crystal & space group & system & method & calculated smallest direct gap [eV] & experimental value \\
\hline
KMgAs & P4/nmm & (100) surface, 4.6 Å film & HSE06@PBE & 1.610 & - \\
LaSH(100) surface & P4/nmm & 4.1-Å-thick slab & HSE06@PBE & 3.744 & - \\
β-Si3N4(0001) surface & - & 4.4-Å-thick slab & HSE06 hybrid DFT & 2.653 & bulk Si3N4 (c (cubic), Fd-3m): band gap = 4.8 eV \\
Y2OTe2 & P-6m2 & - & DFT (PBE) & 0.884 & - \\